Simulation summary

* bare Cu(111) surface, reaction SiMe2(nOct)(NMe2) → SiMe2(nOct)* + NMe2* (SiMe2(nOct)(NMe2) = (dimethylamino)dimethyl(octyl)silane), cell footprint 1.48 nm², gas pressure set to 10 Pa: transition-state theory on optB88-vdW//r²SCAN+rVV10 (remark: r2SCAN+rVV10 missed its lab check on sticking probabilities; crowded by its periodic images; with estimated vibrations) log k (base 10, k in s⁻¹) for the surface reaction from the adsorbed state at 250 °C -5.7
* regular C-C bond with added H near the interface of SiO2 on the polar faces of 4H-SiC (model 4), distance from interface 1 1.1 Å, within 4H-SiC, (0001) Si-face in contact with SiO2: HSE06 hybrid DFT (remark: one site in one model; the passivant doesn't stay bonded at the defect; the defect moves or rebonds away from this site; this method missed its lab check) position of the +1/0 charge transition level relative to the valence-band maximum of 4H-SiC 1.69 eV, position of the 0/-1 charge transition level relative to the valence-band maximum of 4H-SiC 2.27 eV
* gas-phase reaction Al(C2H5)2(EtCp) → Al(C2H5)(EtCp) + C2H5: a collision-limit estimate on r²SCAN-D4//PBE0-D3(BJ) with Lindemann falloff (remark: not checked against measurements) log10 of an upper bound on the rate constant in s⁻¹ at 300 °C, in 100 Pa of N2 -4.3
* β-silicon nitride, complex formed by a boron-on-silicon substitution and a carbon-on-nitrogen substitution, charge -1, spin 1/2, on the N site with 3 Si at a mean 1.73 Å, about Cs symmetry, nucleus: B with 3 N at 1.62 Å and 1 C at 1.64 Å, part of the defect, 1.64 Å from the atom with the most spin: r²SCAN on HSE06 geometries (remark: in a test radical the isotropic part was over 25% off the all-electron value) ¹¹B Fermi contact term A_iso -27.9 MHz, ¹¹B anisotropic hyperfine constant b (A∥ = a + 2b) 1.35 MHz
* decomposition of surface-bound CH3CH(CH3)NC(CH2)NCH(CH3)CH3 to surface-bound CH3CH(CH3)NCCH2 and CH3CH(CH3)N on silicon-terminated CoSi2(111): r²SCAN+rVV10//rev-vdW-DF2 (remark: the same calculation in rev-vdW-DF2 missed its lab check) forward barrier Ea,fwd, referenced to the adsorbed reactant 0.94 eV
* tetragonal HfO2:Ti (P42/nmc, Ti at 6.25% of cations), lattice-matched to the polar phase's (111) plane under -3% biaxial strain, own minimum-energy orientation, cation disorder from a single Hf30Ti2O64 SQS: GGA-PBEsol (remark: the same calculation in r2SCAN+rVV10 missed its lab check; the tetragonal cell is distorted, and is tetragonal only on average) relative energy with respect to the ferroelectric Pca2_1 film -23.0 meV per formula unit
* the reaction CH3C(O)NCH* + O* → CH3C(O)NC* + OH* on Ir(111): rev-vdW-DF2 breaking C-H bond distance at the TS 1.33 angstrom, forming H-O bond distance at the TS 1.29 angstrom, imaginary frequency of the transition state (magnitude, rigid slab) 1467 cm^-1, net charge on the adsorbate at the saddle point (Bader partitioning) -0.84 e, zero-point energy correction to the forward activation energy -0.15 eV
* LiIrSn4 (I4/mcm, tetragonal), geometry optimized at the r²SCAN level: HSE06 hybrid DFT vF (Fermi-surface average) 6.96 ×10⁵ m/s
* amorphous 10:1:1 indium-gallium-zinc oxide, O atom (bonded to 4 In; 2.92 Å from the defect) at interstitial H (charge -1; as a hydroxyl; nearest metals In at 2.6 Å, In at 2.7 Å, In at 2.7 Å, In at 2.8 Å and In at 2.9 Å): HSE06 on r²SCAN geometries (remark: such values missed their lab check; a learned potential made the glass; it may ionize in a larger cell; metals trap two of the electrons, and in HSE06 such forms are almost never as stable as charge +1) C_Q(¹⁷O) 1.39 MHz
* ordered Hf0.5Zr0.5O2 (P21, monoclinic), interstitial phosphorus atom, chemically ordered alloy: HSE06 hybrid DFT r_min(P–O), charge state q = +5 1.68 angstrom, r_min(P–O), charge state q = +3 1.57 angstrom, r_min(P–O), charge state q = +1 1.65 angstrom, r_min(P–O), charge state q = -1 1.69 angstrom
* bare W(110), reaction [C4H10O3P]H* + Hf(NMe2)4 → [C4H10O3P]Hf(NMe2)3* + HNMe2 (Hf(NMe2)4 = tetrakis(dimethylamido)hafnium) at a full inhibitor layer of butylphosphonic acid (bound by BuPO3H2 → PC4H10O3* + ½ H2; 5.4 per nm²), less one molecule per cell,, 1.48 nm² cell: rev-vdW-DF2//r²SCAN+rVV10 (remark: not checked against measurements; a chelated product may be lower; a product has no bond to the surface, and might desorb; other bonds change too; the reference layer relaxed to a lower form) reaction energy to the fully separated products, referenced to the separated reactants -1.20 eV
* pristine Co(0001), surface Co atom (bonded to 9 Co; level with the surface's top heavy atom; one of 16 alike): r²SCAN+rVV10 length of the shortest cobalt–cobalt bond 2.39 angstrom, length of the longest cobalt–cobalt bond 2.47 angstrom
* dinickel boride (I4/mcm, tetragonal): RPBE + Boltzmann transport (remark: the same calculation in r2SCAN missed its lab check) a-axis phonon-limited resistivity at 295 K 10.9 uOhm cm, phonon-limited electrical resistivity along c at 295 K 7.25 uOhm cm, average electrical resistivity over crystal directions at 295 K, phonon scattering only 9.31 uOhm cm
* atomic sulfur (one atom) on a pristine freestanding monolayer h-BN nanosheet, transition-state structure for through-plane transport: r²SCAN+rVV10 (remark: bonds of the sheet break open) E_def(sheet) 10.39 eV, total spin moment Ms 0.00 μ_B
* gaseous FeBr, name: iron monobromide: ωB97M-V without VV10//ωB97X-D3(BJ) (remark: a ground state's spin is unsure) permanent electric dipole moment 2.35 D
* a (001) superlattice of anatase TiO2 and HfO2, 1 and 1 cation planes in turn, stress-free, space group C2, the ideal anatase cell's axes a ≤ b: PBEsol on r²SCAN+rVV10 geometries (remark: this method missed its lab check) electronic contribution to the permittivity along a 5.29, high-frequency relative permittivity ε∞ in the b direction 5.29, ε∞ along c 4.89
* AlN(10-10), with one NH2 on each top Al and one H on each top N, after replacing 6.5 NH2 per nm² by F, 0.93 nm² cell: r²SCAN+rVV10 (remark: from a provisional projection) avg. ICOHP (Al–N back bonds, intact), before modification, surface Al binding 1 added F -5.41 eV, avg. ICOHP (Al–N back bonds, intact), after modification, surface Al bound to 1 added F -5.44 eV
* gas-phase dissociative electron attachment e⁻ + SnEt3Cl → SnEt3 + Cl⁻: PBE0-D3(BJ)//ωB97X-D3(BJ) (remark: not checked against measurements) thermodynamic energy threshold E_thr at 0 K 0.73 eV
* Al(NMe2)3 adsorbed on bare anatase TiO2(101), coverage 0.86 per nm², reacted: split into AlC4H12N2 (on O and Ti) and C2H6N (on Ti), 1 Al-N bond opened: RPBE-D3//r²SCAN+rVV10 (remark: not checked against measurements; counts from the monomer, though the vapour can be largely dimers; other products may be lower) ΔE_ads, reactive, from the gas phase (exothermic < 0) -3.03 eV
* single interstitial La atom in a-LaAlO3, EF = E_CBM − Eg/2: r2SCAN meta-GGA (remark: not checked against measurements; a learned potential made the glass) stable charge state q 3 e
* amorphous In-Ga-Zn oxide (In:Ga:Zn = 2:1:1), O atom (bonded to 1 In, 1 Ga and 1 Zn; to 1 In, 2 Ga and 1 Zn without the defect; 3.22 Å from the defect) at interstitial H (charge +1; as a hydroxyl; nearest metals Zn at 2.4 Å, Ga at 2.5 Å, In at 2.7 Å, Zn at 2.8 Å and Ga at 3.1 Å): LAK on r²SCAN geometries (remark: such values missed their lab check; a learned potential made the glass) C_Q(¹⁷O) 3.22 MHz
* neutral Sc atom interacting with a second neutral Sc atom in vacuum, lowest electronic state found, relative to the separated-atom limit: scalar-relativistic LDA (remark: not checked against measurements) interatomic potential energy U(r) at r = 1.1 Å 47.70 eV, interatomic potential energy U(r) at r = 1.2 Å 30.43 eV, interatomic potential energy U(r) at r = 1.3 Å 18.90 eV, interatomic potential energy U(r) at r = 1.4 Å 11.07 eV, interatomic potential energy U(r) at r = 1.5 Å 5.879 eV, interatomic potential energy U(r) at r = 1.6 Å 2.524 eV
* surface-hydroxylated (0001) α-Al2O3 (areal density of bridging OH = 15.3 nm⁻²), surface O atom (bonded to H and 2 Al, and to Al of the adsorbate; donating 2 H bonds to O; 0.1 Å above the adsorbate-free surface's top heavy atom) beside intact adsorbed AlMe2(OiPr), at a coverage of 0.73/nm²: r²SCAN ΔSCF on r²SCAN+rVV10 geometries (remark: its lab check passed, but had no case like this) oxygen 1s ionisation energy referred to the adsorbate-free surface's vacuum level after calibration against a single measured line 536.46 eV, O 1s binding energy shift relative to the substrate peak 2.22 eV, ΔBE_initial(O 1s) vs. substrate peak 1.72 eV, final-state (screening) contribution to the O 1s binding energy shift from the substrate line 0.50 eV
* H2SO4-induced splitting of MoO2(OH)-OMoO2OH (MoO3 model cluster) at its Mo–O bond under aqueous conditions, via initial addition of the incoming ligand to the metal, 1 M etchant as a preformed complex, 3 added explicit waters: r²SCAN-D4/SMD//B3LYP-D4 (remark: this method missed its lab check; rough, as its top isn't a saddle; the metal has fewer neighbors than in many solids, so may react far more easily than its film; the metal may hold too few waters; ωB97M-V's barriers on metals are below measured ones; forms with a further bridge, which can be much lower, were left out) Gibbs free energy barrier at 25 °C (largest rise from the reactants or any preceding minimum) 41.9 kJ mol⁻¹, log10(k_Eyring/s⁻¹) per bond at 25 °C with 1 mol/L pre-associated etchant 5.5